[rev-vdW-DF2] reaction CoCp(CO)2* + H* → Co(CO)2* + CpH* on Si-terminated CoSi2(111) (remark: DFT didn't follow the whole path): breaking Co-C bond distance at the TS = 2.07 angstrom, dTS(C-H), forming bond = 2.76 angstrom, imaginary frequency of the transition state (magnitude, rigid slab) = 45 cm^-1, q_Bader(ads) at the TS = -1.55 e, ΔZPE‡ (forward) = -0.10 eV
[rev-vdW-DF2] Co(CH2CHCH2)* + H* → Co* + CH3CHCH2* on Co(0001): breaking Co-C bond distance at the TS = 3.40 angstrom, dTS(C-H), forming bond = 1.46 angstrom, imaginary frequency of the transition state (magnitude, rigid slab) = 883 cm^-1, q_Bader(ads) at the TS = -0.47 e, ΔZPE‡ (forward) = -0.02 eV